Computed values

DFT (PBE) run on FeSb(112̄0) surface (P6₃/mmc), 6.0 Å thick layer finished: surface energy = 1.27 J/m²
r²SCAN+rVV10 run on BaCaTi2O6 (Amm2), Sr substituting for Ba, 1 in 4 finished: substitution energy = -0.24 eV
DFT (PBEsol) run on CoPd(110) surface (Pmmm), 8.5 Å thick layer finished: magnetic moment = 1.08 μB per atom
DFT (PBEsol) run on zincblende SiGe finished: bulk modulus = 82 GPa
RPBE+D3 run on tiemannite (HgSe) finished: calculated band gap = 0.00 eV; vs experiment: band gap = 0.0 eV (zero-gap material)
rVV10 run on BiSb(010) surface (P2₁/m), 6.7 Å thick layer finished: calculated band gap = 0.19 eV
DFT (PBE) run on TaNbMoWSe₈ (Pmm2) (remark: doubtful: it includes the strain energy of another functional's geometry) finished: energy of mixing from TaNbW2Se8 and TaNbMo2Se8 in the Pmm2 structure = -1.120 meV/atom
DFT (PBE) run on YCo₂B₂ (I4/mmm) finished: calculated band gap = 0.00 eV